DFT results

triclinic Pd4Te3SeS4 (space group P1)
functional: PBEsol
energy of mixing from PdSeS and PdTeS in the Pca21 structure: 6.512 meV/atom